DFT results

When CoCp2 adsorbed on Co/Si-terminated CoSi(100) precovered with 2.6 N(CH3)2 per nm² (surface cell area 1.56 nm²) is calculated with rev-vdW-DF2 (remark: this method missed its lab check on clean surfaces), the E_ads (negative if bound) is -1.00 eV and the change in adsorbate binding energy from the clean surface (positive = weakened, negative = strengthened) is 0.40 eV.

We ran RPBE//rev-vdW-DF2 on CH₃CH(CH₃)OH adsorbed on a (111) rhodium surface already carrying 1.9 acetylacetonate groups per square nanometer (1.57 nm² cell, acac: acetylacetonate) (remark: the same calculation in rev-vdW-DF2 missed its lab check on clean surfaces) and found that its E_ads (negative if bound) is 0.28 eV.

We ran rev-vdW-DF2 on the SiHCl₃ + bare TiN(111) (Ti-terminated) system (coverage 1.08 × 10¹⁴ cm⁻², molecular state) (remark: the same calculation in r2SCAN+rVV10 missed its lab check; at best metastable, as a reacted form is lower in r2SCAN+rVV10) and found that its adsorption energy E_ads (negative = exothermic) is -0.77 eV.

We ran optB88-vdW//rev-vdW-DF2 on Cu(P(CH3)3)(acac) adsorbed on Al-terminated θ-CuAl2(001) precovered with 21.9 Cu per nm² (1.83 nm² cell, acac: acetylacetonate) (remark: the same calculation in rev-vdW-DF2 missed its lab check on clean surfaces; the surface itself rearranges; a bond is so stretched that an adsorbate may be little more than its pieces; the layer rearranges into a lower form than its reference; an adsorbed state may be short-lived; it may split as it lands; the layer is metastable) and found that its E_ads (negative if bound) is -2.95 eV.

We ran r2SCAN+rVV10 on NO adsorbed on amorphous HfO₂ with 6.7 F per nm² (coverage 0.84 × 10¹⁴ cm⁻², molecular state) (remark: not checked against measurements; one small patch, and a learned potential made the glass; the surface is metastable, as it has a lower form) and found that its adsorption energy E_ads (negative = exothermic) is -0.56 eV.

When PH₃ on an initially clean (110) surface of IrO₂ (coverage 0.83 × 10¹⁴ cm⁻², molecular state) is calculated with r2SCAN+rVV10 (remark: this method missed its lab check; the thin slab distorts; at best metastable, as a reacted form is lower in r2SCAN+rVV10), the adsorption energy E_ads (negative = exothermic) is -2.69 eV.

When N(CH₃)₂-precovered Mo(321) (3.6 N(CH₃)₂ per nm²) with adsorbed BH₃ (surface cell area 1.11 nm²) is calculated with optB88-vdW//rev-vdW-DF2 (remark: the same calculation in rev-vdW-DF2 missed its lab check on clean surfaces), the E_ads (negative if bound) is -2.42 eV and the change in adsorbate binding energy from the clean surface (positive = weakened, negative = strengthened) is 0.22 eV.

We ran RPBE//rev-vdW-DF2 on Ru(CH2CHCHCH2)(PhEt) adsorbed on Ru(10-15) precovered with 5.9 O per nm² (1.69 nm² cell, PhEt: ethylbenzene) (remark: the same calculation in rev-vdW-DF2 missed its lab check on clean surfaces; the layer rearranges into a higher form than its reference, and a lower one may exist; the search may have missed a lower arrangement of the layer) and found that its E_ads (negative if bound) is -0.04 eV and its change in adsorbate binding energy from the clean surface (positive = weakened, negative = strengthened) is 1.71 eV.

When CH₃C(CH₃)NH adsorbed on the Al-terminated NiAl(100) surface is calculated with optB88-vdW//rev-vdW-DF2 (remark: the same calculation in rev-vdW-DF2 missed its lab check), the E_ads (negative if bound) is -2.57 eV and the formation energy relative to CH₄(g), NH₃(g) and H₂(g) is 0.51 eV.

We ran rev-vdW-DF2 on WF₆ on Si-terminated tetragonal WSi₂(112) in the presence of preadsorbed chlorine (6.4 × 10¹⁴ atoms/cm²) (surface cell area 1.24 nm²) (remark: this method missed its lab check on clean surfaces; the surface itself rearranges; the layer has a lower arrangement that the search missed; may include a further rebuilding of the surface) and found that its E_ads (negative if bound) is -0.29 eV.

We ran RPBE//rev-vdW-DF2 on Si₃H₈ on Si-terminated tetragonal MoSi₂(112) in the presence of preadsorbed fluorine (14.5 × 10¹⁴ atoms/cm²) (surface cell area 1.24 nm²) (remark: the same calculation in rev-vdW-DF2 missed its lab check on clean surfaces; the surface itself rearranges; the layer rearranges into a lower form than its reference; may include a further rebuilding of the surface) and found that its E_ads (negative if bound) is 0.30 eV and its change in adsorbate binding energy from the clean surface (positive = weakened, negative = strengthened) is 0.03 eV.

When O₃ at the mono-H-terminated Ge(111) surface, one H per topmost Ge (coverage 0.80 × 10¹⁴ cm⁻², molecular state) is calculated with RPBE-D3//r2SCAN+rVV10 (remark: not checked against measurements; at best metastable, as a reacted form is lower in r2SCAN+rVV10), the adsorption energy E_ads (negative = exothermic) is -0.55 eV.